Simulation summary

Crystal  Space group  System  Functional  Remark  Result
ZnInGaO4 (IGZO)  R3m  Sn_Zn, ordered model, q = +2, n_def = 1×10²⁰ cm⁻³, without phonon-carrier scattering  r2SCAN + T-matrix and Boltzmann transport  this method missed its lab check on dopants that give free carriers; the defect's scattering is probably a little low; the real, disordered material conducts heat much less well  mode-averaged phonon-defect scattering rate at ν = 0.5 THz 0.011 ns⁻¹; mode-averaged phonon-defect scattering rate at ν = 1 THz 0.21 ns⁻¹; mode-averaged phonon-defect scattering rate at ν = 1.5 THz 1.6 ns⁻¹
zincblende aluminium antimonide  -  Ti_Al, charge state -1, 2 unpaired electrons, free-carrier scattering neglected, defect concentration 1 × 10²⁰ cm⁻³  PBEsol (partly with r2SCAN force constants) + T-matrix and Boltzmann transport  the same calculation in r2SCAN missed its lab check on dopants that give free carriers; the defect's scattering is probably a little low; leaves out scattering by the defect's spin or reorientation  mode-averaged phonon-defect scattering rate at ν = 0.5 THz 0.15 ns⁻¹; mode-averaged phonon-defect scattering rate at ν = 1 THz 4.9 ns⁻¹; mode-averaged phonon-defect scattering rate at ν = 1.5 THz 110 ns⁻¹; mode-averaged phonon-defect scattering rate at ν = 2 THz 58 ns⁻¹; mode-averaged phonon-defect scattering rate at ν = 3 THz 12 ns⁻¹
beta-trisilicon tetranitride  -  As_Si, defect charge -3, off-center As resembling an interstitial next to a vacancy, scattering by free carriers excluded, 1e20 defects per cm³  r2SCAN + T-matrix and Boltzmann transport  this method missed its lab check on dopants that give free carriers; the defect's scattering is probably a little low; this method makes the pure crystal's conductivity far too high  mode-averaged phonon-defect scattering rate at ν = 2 THz 2.0 ns⁻¹; mode-averaged phonon-defect scattering rate at ν = 3 THz 170 ns⁻¹; mode-averaged phonon-defect scattering rate at ν = 4 THz 190 ns⁻¹; mode-averaged phonon-defect scattering rate at ν = 6 THz 200 ns⁻¹; mode-averaged phonon-defect scattering rate at ν = 8 THz 230 ns⁻¹; mode-averaged phonon-defect scattering rate at ν = 12 THz 200 ns⁻¹
cubic gallium monoarsenide  -  Au_i, defects of charge +1 at 1 × 10²⁰ cm⁻³, no scattering by free electrons or holes  r2SCAN + T-matrix and Boltzmann transport  this method missed its lab check on dopants that give free carriers; the defect's scattering is probably a little low  mode-averaged phonon-defect scattering rate at ν = 0.5 THz 0.22 ns⁻¹; mode-averaged phonon-defect scattering rate at ν = 1 THz 50 ns⁻¹; mode-averaged phonon-defect scattering rate at ν = 1.5 THz 53 ns⁻¹; mode-averaged phonon-defect scattering rate at ν = 2 THz 69 ns⁻¹; mode-averaged phonon-defect scattering rate at ν = 3 THz 72 ns⁻¹; mode-averaged phonon-defect scattering rate at ν = 4 THz 91 ns⁻¹